HSE06 hybrid DFT run on tetragonal RhSi₂ (space group No. 140) finished: calculated VBM–CBM gap = 0.00 eV
DSH+SOC run on hexagonal RbIn₂TlSe₄ (space group No. 187) finished: calculated VBM–CBM gap = 1.31 eV